DFT results

| Formula | System | Theory | Remark | Result |
|---|---|---|---|---|
| one Cl atom replacing one O atom in amorphous Ga-Zn oxide (Ga:Zn atomic ratio 2:1) | charge -1, as a chloride ion, with two electrons trapped near it, with Cl bonded to Zn at 2.38 Å, Ga at 2.51 Å, Zn at 2.53 Å, Ga at 2.68 Å | DFT-r2SCAN | a learned potential made the glass; in a larger cell the conduction band may take its electrons | ω_max of the defect (harmonic, host fixed) 250 cm^-1; QTAIM charge of that Cl atom -0.65 e |
| fluorine interstitial in low-density a-InGaZnO4 with a density of 4.75 g cm⁻³ | net charge -1, twofold-coordinated fluoride, Ga–F = 2.06 Å, In–F = 2.18 Å | DFT-r2SCAN | a learned potential made the glass | ω_max of the defect (harmonic, host fixed) 339 cm^-1; QTAIM charge of that F atom -0.80 e |